compound	symmetry	theory	remark	result
C$_{20}$H$_{12}$ClFO$_2$S	No. 2	r2SCAN + SOC	-	energy separation of the spin-split valence bands 0.00 meV; VB spin-splitting coefficient α 0.00 eV Å; CB spin splitting 0.00 meV; CB spin-splitting coefficient α 0.00 eV Å
Ga$_3$PdRu$_2$	No. 65	DFT (r2SCAN)	-	average QTAIM atomic volume of Ru 16.5 Å3; average QTAIM atomic volume of Pd 16.1 Å3; average QTAIM atomic volume of Ga 11.1 Å3
Nb$_2$SbO$_6$	No. 15	hybrid DFT (HSE06)	-	computed single-spin-channel band gap 4.01 eV
GaNiLu	No. 62	DFT (r2SCAN)	metallic, and in good metals electrons carry most of the heat	B/G ratio 2.97; speed of sound (longitudinal) 4.00 km s⁻¹; speed of sound (transverse waves) 1.93 km s⁻¹; Debye sound velocity v$_D$ 2.16 km s⁻¹; Θ$_D$ 252 K; κ$_{ph}$,min 0.67 W/(m·K)
Fe$_2$CeSr$_3$O$_9$	No. 164	r2SCAN+U	-	plasma frequency 1.54 eV; root-mean-square Fermi velocity 4.22 ×10⁵ m/s; ρ$_{0λ}$ product 92.1 ×10⁻¹⁶ Ω m²; minimum plasma frequency 1.37 eV; maximum plasma energy ħω_p 1.62 eV; electrical resistivity times electron mean free path (ρ·λ) for transport along the best axis 84.2 ×10⁻¹⁶ Ω m²
CuPtRhFe	No. 216	r2SCAN + SOC	-	spin contribution to the magnetization 0.97 T
InPt$_2$Dy	No. 194	DFT (r2SCAN)	-	B$_0$ 137 GPa
C$_{30}$H$_{24}$Cl$_2$CuN$_4$O$_2$	No. 2	r2SCAN+rVV10	-	E$_{hull}$ 224 meV/atom; crystal binding energy relative to isolated atoms 5.15 eV/atom; density 1.57 g/cm³
W$_2$TeS$_3$	No. 187	r2SCAN+rVV10	-	number of 3p electrons per sulfur atom in filled states 4.3; normalized first moment of the occupied S 3p projected density of states about the VBM -5.08 eV
FeCdAgF$_6$	No. 102	r2SCAN+U	-	E$_{form}$ -2.24 eV/atom
Cs$_4$HBrCl$_2$	No. 10	r2SCAN+rVV10	-	average QTAIM atomic volume of Cs 41.6 Å3; average QTAIM atomic volume of H 26.4 Å3; average QTAIM atomic volume of Br 45.6 Å3; average QTAIM atomic volume of Cl 39.9 Å3
RhTbGe$_2$	No. 71	DFT (r2SCAN)	-	plasma frequency 3.20 eV; root-mean-square Fermi velocity 5.45 ×10⁵ m/s; ρ$_{0λ}$ product 27.1 ×10⁻¹⁶ Ω m²; minimum plasma frequency 1.88 eV; maximum plasma energy ħω_p 4.79 eV; electrical resistivity times electron mean free path (ρ·λ) for transport along the best axis 12.7 ×10⁻¹⁶ Ω m²
RbAc$_2$IrO$_8$	No. 10	DFT (r2SCAN)	-	E$_{form}$ -2.02 eV/atom
In$_3$LaTe$_4$	No. 166	r2SCAN+rVV10	-	abs. cross section per particle volume (small sphere in water, 400–700 nm) 7.5 μm²/μm³; abs. cross section per particle volume (small sphere in water, 700–1350 nm) 5.4 μm²/μm³
Al$_5$Co$_2$Ba	No. 71	DFT (r2SCAN)	-	E$_{form}$ -0.30 eV/atom
Cs2CdZn2O4	C2/m	DFT (r2SCAN)	-	splitting of the top two valence bands 0.34 eV